1. AsGa, gallium-oxygen pair (Ga_As–O_As), q = -1, point group Cs: PBEsol at r²SCAN's lattice mean O–Ga distance over 3 neighbors of the defect O atom in a 64-site cell with one k-point 2.021 Å